- Al3InAs4 (No. 215), palladium-on-indium substitution (Pd_In), alloy with an ordered atomic arrangement: DD-RSH-CAM q_max (stable charge states) 1 e
- AlGaSb2 (No. 115), germanium-on-gallium substitution (Ge_Ga), alloy with an ordered atomic arrangement: HSE06 (remark: this method missed its lab check) q_max (stable charge states) 1 e, lowest value of q among the stable charge states 0.00 e
- Al3InP4 (No. 215), zirconium-on-indium substitution (Zr_In), alloy with an ordered atomic arrangement: r2SCAN with HSE06 band edges (remark: a further charge may be stable; this method missed its lab check) q_max (stable charge states) 1 e, lowest value of q among the stable charge states 0.00 e
- rhombohedral LaAlO3 (R-3c), B on La's site: HSE06 (remark: a lower state may be missing) q_max (stable charge states) 1 e
- rhombohedral bismuth(III) selenide, sodium-on-bismuth substitution (Na_Bi): DD-RSH-CAM (remark: this method missed its lab check) q_max (stable charge states) 0.00 e, lowest value of q among the stable charge states -2 e